Sr5Al2Sb6 (Pnma), Ge on Sb's site, site 8d at 0.17 0.56 0.17 / HSE06 hybrid DFT (remark: further charges may be stable) / acceptor ionization energy (0/-) 0.20 eV / (0/-) CTL below the CBM 1.10 eV
15R-ZnS (R3m), interstitial H / r²SCAN with HSE06 band edges / 300 K emission peak width (FWHM) for capture of a VBM hole by the -1 charge state 0.46 eV
Cr$_{2}$(PO$_{4}$)(P$_{2}$O$_{7}$) (#15), neutral vacancy on the Cr sublattice (V$_{Cr}$), Cr-rich growth conditions / r²SCAN+U / formation energy E$_{f}$ 10.97 eV
Tb$_{3}$WO$_{6}$(BO$_{3}$) (#173), Si incorporated on the B sublattice (Si$_{B}$) / r²SCAN with HSE06 band edges (remark: 4f levels left out) / (+/0) CTL above the VBM 4.00 eV / donor ionization energy (+/0) 0.86 eV / acceptor ionization energy (0/-) 4.02 eV / (0/-) CTL below the CBM 0.84 eV
Sc2In (P63/mmc), (10-10) surface, ending in ScIn over 2 Sc / r2SCAN meta-GGA / surface energy σ 1.40 J/m2
η-manganese(II) nitride (#139), Al as a dilute alloying solute / r2SCAN meta-GGA (remark: it replaces Mn) / solution energy referenced to the solute chemical potential at saturation 1.23 eV / change in volume on solute incorporation -1.4 Å³ per solute atom
In$_{2}$O$_{3}$ (indium(III) oxide), B hopping between interstitial positions, bixbyite, q=+3 / RPA+ on r²SCAN's orbitals (remark: this method missed its lab check) / activation energy for 3D migration 1.85 eV
SrAlB3O7 (Cmme), (010) surface, ending in SrO over B, from the bulk band edges / HSE06 hybrid DFT / CBM depth below vacuum -1.92 eV